DFT results

According to PBE, a nanosheet of TiSnSe4 [P2/m] (2 layers) has a density of states within about 0.2 eV of the Fermi energy of 0.222 states/eV per atom.